We ran hybrid DFT (HSE06) on the (011) surface plane of montroydite (HgO) (terminated by O over 2 Hg, from the bulk band edges) and found that its EA is 4.78 eV.
We ran DD-RSH-CAM on Zr on La's site in La3AgO6 (P2/m) (site 2n at 0.39 0.5 0.23) (remark: further charges may be stable) and found that its charge-state transition level (0/+1) referenced to the VBM is 2.02 eV and its charge-state transition level (0/+1) under the CBM is 1.41 eV.
We ran hybrid DFT (HSE06) on a magnesium-for-silicon substitution complexed with a carbon self-interstitial in 4H-SiC (remark: Mg_Si–C_i can rearrange into a lower defect) and found that its charge-state transition level (0/+1) referenced to the VBM is 0.93 eV, its charge-state transition level (0/+1) under the CBM is 2.21 eV, its charge-state transition level (-1/0) referenced to the VBM is 1.87 eV, its charge-state transition level (-1/0) under the CBM is 1.27 eV, its charge-state transition level (-2/-1) referenced to the VBM is 2.51 eV and its charge-state transition level (-2/-1) under the CBM is 0.63 eV.
When Ir2NiSi(101) surface (I4/mcm) (terminated by Ir over NiSi) is calculated with DFT (r2SCAN), the mean in-plane tensile surface stress is 4.1 N/m.
When AuO (C2/m) is calculated with r2SCAN+rVV10, the calculated direct gap Eg,dir with spin-orbit coupling included is 0.68 eV.
When an indium monovacancy in AgInGeTe4 (I-4) is calculated with r2SCAN+rVV10 with HSE06 band edges (remark: further charges may be stable), the luminescence band width at 300 K for capture of a hole by the defect with charge -2 is 0.34 eV.
We ran hybrid DFT (HSE06) on the (011) surface of SrYAgSe3 (Cmcm) (ending in Ag over Se, from the bulk band edges) and found that its ionisation energy is 5.78 eV.
When a dilute As dopant in Zr3CuO (Cmcm) is calculated with DFT (r2SCAN) (remark: it replaces Cu; with a chemical potential of -0.34 eV for the replaced atom), the solution energy relative to the elemental solute is -2.72 eV.
We ran hybrid DFT (HSE06) on MgH2Se2O8(001) surface (P21/c) (terminated by a half-occupied layer of Mg over O, from the bulk band edges) and found that its ionisation energy is 10.10 eV.
When Hg2GeSiP4(110) surface (I-4) (terminated by P over HgSi, from the bulk band edges) is calculated with DFT (r2SCAN), the ionisation energy is 5.28 eV.
When Hf2Pt2InSb(112) surface (I-42d) (terminated by InSb over 2 Pt, from the bulk band edges) is calculated with DFT (r2SCAN), the ionisation energy is 4.73 eV.
We ran hybrid DFT (HSE06) on SbOF3 (P21/c) and found that its calculated Eg (monolayer) is 4.56 eV.